At the vdW-DF3-opt2 level, AuCa₂O₂Br in R3̄m (-3% equibiaxial strain in (0001)) shows an average volume per atom of 19 Å^3/atom.
According to TM, LaNiRuSi2 in I-4m2 (on the lattice of LaNiRuGe2) has a N(E) within ~0.2 eV of EF of 0.535 states/eV per atom.